DFT results

formula; symmetry; system; method; computed smallest direct gap [eV]
ZrGe2SiO8; Cmmm, #65; under biaxial strain of -0.8% in the (001) plane; HSE06@PBE; 4.089